Simulation summary

Within r2SCAN+rVV10, the neutral V_Si defect (site 4 of 5) in orthorhombic ordered Si0.5Ge0.4Sn0.1 in Imm2 (50-atom cell, from the pure elements) (remark: doubtful: it includes the strain energy of another functional's geometry) is found to have a formation energy of 1.06 eV. Within DFT (PBEsol), the (001) surface of rutile TiO2 in P42/mnm (7.4 Å film) is found to have an electron affinity of 4.10 eV. In experiments on TiO2 (rutile, P42/mnm), the electron affinity is 4 eV (single crystal, derived from Au barrier height, assuming effective mass 9 m0, Au Schottky barrier). Within optB88-vdW, the Y_Hf defect (site 2 of 2) in orthorhombic ordered Hf0.75Zr0.25O2 in Pmm2 (1 in 6) (remark: doubtful) is found to have a net μ_spin per cell of 0.300 μB and a largest atomic spin magnetic moment of 0.031 μB. The neutral O_i defect in tetragonal LaBi2O4Cl in P4/mmm (32-atom cell, from the pure elements) was studied in DFT (r2SCAN), where its formation energy equals 1.66 eV.